MgAl2Se4 (I-42m) was studied in HSE06, where its shear modulus (Hill average) equals 20.15 GPa, its Young's modulus (Hill average) equals 51.70 GPa, its elastic constant C11 equals 61.77 GPa, its elastic constant C12 equals 45.66 GPa, its elastic constant C13 equals 24.52 GPa and its elastic constant C33 equals 52.45 GPa.
Within MACE-MPA-0+D3(BJ) (machine-learned potential), PbCd3Se4 (Pm, #6) is found to have a shear modulus (Hill average) of 7.52 GPa, a Young's modulus (Hill average) of 20.51 GPa and a Poisson's ratio (Hill average) of 0.363.
Within PBEsol, Li3TaNb2Co3Al3 (Imm2, #44) is found to have a shear modulus (Hill average) of 103.5 GPa, a Young's modulus (Hill average) of 254.8 GPa, a highest zone-centre vibration of the computed cell of 514.1 cm⁻¹, an energy of mixing from LiTaCoAl and LiNbCoAl in the F-43m structure of -0.304 meV/atom, a Poisson's ratio (Hill average) of 0.231 and a longitudinal speed of sound in a polycrystal of 6.508 km/s.
Within MACE-MPA-0 (machine-learned potential), Sn4S7O (R3m, #160) is found to have a shear modulus (Hill average) of 27.06 GPa, a Young's modulus (Hill average) of 68.36 GPa, a highest zone-centre vibration of the computed cell of 359.8 cm⁻¹, an energy of mixing from SnS2 and SnO2 in the Fd-3m structure of 32.20 meV/atom, a Poisson's ratio (Hill average) of 0.263 and a longitudinal speed of sound in a polycrystal of 4.418 km/s.
Ti3Ir2NiGa3 (P-62m, #189) was studied in MACE-MPA-0 (machine-learned potential), where its shear modulus (Hill average) equals 64.68 GPa, its Young's modulus (Hill average) equals 169.1 GPa, its elastic constant C11 equals 240.9 GPa, its elastic constant C12 equals 115.5 GPa, its elastic constant C13 equals 107.2 GPa and its elastic constant C33 equals 186.3 GPa.
Within MACE-MPA-0 (machine-learned potential), Fe10SnPb (C2/m) is found to have a shear modulus (Hill average) of 63.65 GPa, a Young's modulus (Hill average) of 167.9 GPa, a highest zone-centre vibration of the computed cell of 263.8 cm⁻¹, an energy of mixing from Fe5Sn and Fe5Pb in the Cmmm structure of 0.574 meV/atom, a Poisson's ratio (Hill average) of 0.319 and a longitudinal speed of sound in a polycrystal of 5.126 km/s.
La6AlTe2 (P-62m, #189) was studied in PET-MAD-S 1.6 (machine-learned potential), where its shear modulus (Hill average) equals 13.15 GPa, its Young's modulus (Hill average) equals 35.76 GPa, its elastic constant C11 equals 56.36 GPa, its elastic constant C12 equals 42.27 GPa, its elastic constant C13 equals 31.58 GPa and its elastic constant C33 equals 59.48 GPa.
Within PET-OMAD-S (machine-learned potential), Pb2Sn2HgS5 (Cm) is found to have a shear modulus (Hill average) of 19.78 GPa, a Young's modulus (Hill average) of 50.59 GPa, a Poisson's ratio (Hill average) of 0.279, a longitudinal speed of sound in a polycrystal of 3.063 km/s, a transverse speed of sound in a polycrystal of 1.695 km/s and an elastic Debye temperature of 193.8 K.
KGeF2I (P21/m, #11) was studied in PBEsol, where its shear modulus (Hill average) equals 5.17 GPa, its Young's modulus (Hill average) equals 13.44 GPa, its highest zone-centre vibration of the computed cell equals 520.6 cm⁻¹ and its longitudinal speed of sound in a polycrystal equals 2.316 km/s.
Within PET-MAD-S 1.6 (machine-learned potential), Mo4Al3SiGe4 (Imm2, #44) is found to have a shear modulus (Hill average) of 129.2 GPa, a Young's modulus (Hill average) of 307.1 GPa, a highest zone-centre vibration of the computed cell of 347.3 cm⁻¹, an energy of mixing from MoAlGe and MoSiGe in the I4mm structure of -9.547 meV/atom, a Poisson's ratio (Hill average) of 0.188 and a longitudinal speed of sound in a polycrystal of 6.745 km/s.
Within r2SCAN, Cs2YbBr3Cl (Immm, #71) is found to have a shear modulus (Hill average) of 8.20 GPa, a Young's modulus (Hill average) of 21.48 GPa, an energy of mixing from Cs2YbCl4 and Cs2YbBr4 in the I4/mmm structure of -11.7 meV/atom, a Poisson's ratio (Hill average) of 0.311, a longitudinal speed of sound in a polycrystal of 2.614 km/s and a transverse speed of sound in a polycrystal of 1.369 km/s.
Within MACE-MPA-0 (machine-learned potential), BaPtZn3 (Cmc21) is found to have a shear modulus (Hill average) of 17.56 GPa, a Young's modulus (Hill average) of 46.43 GPa, a Poisson's ratio (Hill average) of 0.322, a longitudinal speed of sound in a polycrystal of 2.928 km/s, a transverse speed of sound in a polycrystal of 1.500 km/s and an elastic Debye temperature of 177.2 K.
TaTi3Cu3 (P6mm, #183) was studied in EAM (force field), where its shear modulus (Hill average) equals 33.12 GPa, its Young's modulus (Hill average) equals 90.64 GPa, its highest zone-centre vibration of the computed cell equals 345.5 cm⁻¹, its energy of mixing from Ta4Cu3 and Ti4Cu3 in the P6/mmm structure equals 52.58 meV/atom, its Poisson's ratio (Hill average) equals 0.368 and its longitudinal speed of sound in a polycrystal equals 4.432 km/s.
KInH (R-3m, #166) was studied in PBEsol, where its shear modulus (Hill average) equals 12.71 GPa, its Young's modulus (Hill average) equals 31.41 GPa, its elastic constant C11 equals 44.57 GPa, its elastic constant C12 equals 12.01 GPa, its elastic constant C13 equals 8.36 GPa and its elastic constant C33 equals 33.75 GPa.
Ga2SiS (I-42d, #122) was studied in r2SCAN, where its shear modulus (Hill average) equals 40.30 GPa, its Young's modulus (Hill average) equals 101.0 GPa, its elastic constant C11 equals 102.0 GPa, its elastic constant C12 equals 53.62 GPa, its elastic constant C13 equals 47.52 GPa and its elastic constant C33 equals 110.9 GPa.
BaIn2Ir4Sn4 (I-42m, #121) was studied in PBEsol, where its shear modulus (Hill average) equals 71.57 GPa, its Young's modulus (Hill average) equals 180.2 GPa, its elastic constant C11 equals 217.2 GPa, its elastic constant C12 equals 54.08 GPa and its elastic constant C13 equals 85.68 GPa.